DFT results

rhombohedral Y8GeAs3Te3 (space group R-3m, no. 166) by HISS → density of states within about 0.4 eV of the Fermi level 0.340 states/eV per atom
orthorhombic MnPt6Zn5 (space group Cmmm, no. 65) by HSE (remark: not the ground state) → density of states within about 0.4 eV of the Fermi level 0.192 states/eV per atom, spin polarisation near the Fermi level -3.18 %, largest spin moment on one atom 4.308 μB
rhombohedral Ru2IrCo2 (space group R3m, no. 160), Au on the Co site (next to 6 Co and 6 Ru), 25% Au substitution by SOGGA11 → density of states within about 0.4 eV of the Fermi level 1.310 states/eV per atom, spin polarisation near the Fermi level -5.51 %, largest spin moment on one atom 1.068 μB
tetragonal NbPt (space group P4/mmm, no. 123), neutral O in an interstitial position, 32-atom host supercell by BEEF-vdW → density of states within about 0.4 eV of the Fermi level 0.653 states/eV per atom